formula & symmetry & system & functional & remark & result \\
\hline
MgO4Zn3 & No. 139 & (100) surface plane, 4.3-Å-thick slab & DFT-PBEsol & - & IP 5.0 eV \\
Sc3BC3 & P4/mmm & - & SevenNet-l3i5 (machine-learned potential) & - & cell volume per atom 12 Å³/atom \\
AuHg3Pt4Zr & No. 42 & - & DFT-r2SCAN & - & D_calc 17.06 g/cm3; mean NN distance 2.774 Å; a-axis length 4.431 Å; cell length b 12.86 Å; unit-cell parameter c 11.41 Å; mean Au–neighbor distance (12 nearest neighbors) 2.946 Å \\
RbSTl & No. 156 & (11-20) surface plane, 4.3-Å-thick slab & DFT-HSE06 & - & IP 4.0 eV \\
HfMo3Si8Ti4 & No. 25 & C replacing Si (site 2 of 4), substituted fraction x = 1/16 & PET-OMAD-S (machine-learned potential) & - & substitution energy E_sub 1.5 eV \\
Rb2Cu2HfTe4 & C2/m & - & SOGGA & - & DOS within ~0.4 eV of EF 0.146 states/eV per atom \\
Y3Sb2S & P-3m1 & (10-10) surface, 3.6 Å film & DFT-PBEsol & - & DOS within ~0.2 eV of EF 1.075 states/eV per atom \\
Co3Cu2 & R-3m & - & MEAM (force field) & - & min. optical phonon freq. at Γ (imag. as negative) 74.15 cm⁻¹ \\
Ge2Hf2Ru & No. 127 & neutral Hf-site vacancy, relative to the pure elements, supercell of 30 atoms & DFT-PBEsol & - & formation energy E_f 3.0 eV \\
Ni8SbSn2 & No. 71 & (001) surface plane, 10.9-Å-thick slab & DFT-HSE06 & - & calculated band gap Eg 0.0 eV \\
BrCsHgI2 & No. 11 & (100) surface plane, 7.8-Å-thick slab & DFT-PBEsol & - & IP 5.7 eV \\
Ni8Ge & I4/mmm & - & r2SCAN+rVV10 & - & DOS within ~0.4 eV of EF 1.036 states/eV per atom; largest atomic spin magnetic moment 0.590 μB \\
CaAu2GaAl & I-4m2 & - & SevenNet-0 (machine-learned potential) & - & cell volume per atom 21 Å³/atom \\
Ti2ZnAl3 & Cmmm & (100) surface, 7.7 Å film & DFT (LDA) & - & calculated band gap Eg 0.0 eV \\
Ti3TaNb2Ru6 & P-3m1 & (10-10) surface, 11.4 Å film & DFT-r2SCAN & - & mean NN distance 2.569 Å; separation of the film's two opposite outermost atomic planes 10.05 Å; shortest nearest-neighbor distance 2.390 Å \\
zinc-blende AlP & F-43m & Ir substituting for Al, 1 in 27 & optB88-vdW & doubtful & total spin magnetic moment of the cell 0.247 μB; largest atomic spin magnetic moment 0.084 μB \\
FeGa3 (iron trigallide) & No. 136 & Mn replacing Ga (3-fold site), substituted fraction x = 1/24 & DFT (LDA) & - & total spin magnetic moment of the cell 4 μB; largest atomic spin magnetic moment 3.455 μB \\
AuMnO3 & No. 11 & (100) surface plane, 8.9-Å-thick slab & r2SCAN+rVV10 & not the ground state & work function φ 6.8 eV \\
Pt7Sn3 & No. 12 & (100) surface plane, 7.6-Å-thick slab & r2SCAN+SOC & - & work function φ 4.6 eV \\
C4MoSi2Ta & No. 156 & (11-20) surface plane, 7.8-Å-thick slab & rev-vdW-DF2 & - & calculated band gap Eg 0.0 eV \\
Ca2NiZn7 & No. 21 & Ag replacing Zn (site 2 of 5), substituted fraction x = 1/21 & DFT-HSE06 & doubtful & DOS within ~0.4 eV of EF 0.358 states/eV per atom \\
Mg2SiSnSr & No. 107 & Ga replacing Sn, substituted fraction x = 1/5 & DFT-r2SCAN & - & substitution energy E_sub 0.1 eV \\
B1 indium(III) arsenide & - & - & HSE12s & - & DOS within ~0.4 eV of EF 0.493 states/eV per atom \\
CuFePt & No. 44 & - & DFT-r2SCAN & doubtful: it includes the strain energy of another functional's geometry & formation energy from the elements -0.2 eV atom⁻¹ \\